DFT results

PBEsol gives molybdenum replacing bismuth (MoBi) (site 2 of 2) in triclinic BiO4Ta (space group No. 2) (1 in every 4 substituted) a mean distance from the doped site to its 7 nearest neighbours of 2.239 Å and a change in volume per atom of -4.070 %.
PBEsol predicts that lead replacing vanadium (Pb_{V}) (7-fold site) in tetragonal Se4V5 (space group No. 87) (1 in every 15 substituted) has a mean distance from the doped site to its 7 nearest neighbours of 3.064 Å and a change in volume per atom of 28.88 %.
HSE06 gives potassium replacing barium (KBa) in monoclinic Ba2In2O5 (space group No. 12) (dopant: K, 12.5%) (remark: doubtful: the result may have an error that comes from the set-up or the analysis) a mean distance from the doped site to its 7 nearest neighbours of 2.970 Å.
r2SCAN gives hafnium replacing strontium (HfSr) (7-fold site) in orthorhombic CuSr (space group No. 62) (1 in every 16 substituted) (remark: doubtful: the result may have an error that comes from the set-up or the analysis) a mean distance from the doped site to its 7 nearest neighbours of 2.935 Å.